Calculations on AuAgIn in I4mm with r2SCAN meta-GGA yield a V/N of 19.2 Å^3/atom.